Calculations on a 2D form of orthorhombic BN (space group Fmm2) (1 layer) with rev-vdW-DF2 yield an energy of cleavage of 0.34 J m⁻².

Calculations on a 2D form of 3R-WS₂ (space group R3m) (2 layers) with PBE+D3(BJ) yield an energy of cleavage of 0.57 J m⁻².